According to DFT-r2SCAN, Rh2O3(II)-type aluminium oxide has a modulus of rigidity (G) of 164 GPa and an E-modulus of 406 GPa. In the lab, Al2O3 (corundum, R-3c) shows a Young's modulus of 400 GPa (ceramic, sintered). In the lab, Al2O3 (phase not stated) shows a shear modulus of 162 GPa (ceramic, high purity).
According to r2SCAN+rVV10, CsCl-type thorium monotelluride has a modulus of rigidity (G) of 57.4 GPa and an E-modulus of 142 GPa.
According to r2SCAN+U, FeLaCaSbO6 (P1) has a modulus of rigidity (G) of 58 GPa and an E-modulus of 154 GPa.
According to r2SCAN+rVV10, InBiO2 (P6_3/mmc) has a modulus of rigidity (G) of 41 GPa and an E-modulus of 111 GPa.
At the DFT-r2SCAN level, CuRuO4 (Cmmm) shows a modulus of rigidity (G) of 87 GPa and an E-modulus of 229 GPa.
At the DFT-r2SCAN level, MoTi3B4 (Pm) shows a modulus of rigidity (G) of 205 GPa and an E-modulus of 480 GPa.
At the DFT-r2SCAN level, Co2Sc3Ge3 (Cmcm) shows a modulus of rigidity (G) of 73 GPa and an E-modulus of 181 GPa.
At the DFT-r2SCAN level, Ni4ZrAs2 (P4_2/mnm) shows a modulus of rigidity (G) of 72 GPa and an E-modulus of 192 GPa.